Simulation summary

Ru substituting for Rh at the Σ3 (112)[1-10] symmetric tilt grain boundary in CsCl-type RhAl, substituting on the most compressed Rh site, one solute atom per 0.87 nm² by DFT-r2SCAN (remark: not checked against measurements) -> segregation energy from a substitutional site in bulk RhAl (negative if bound) 0.16 eV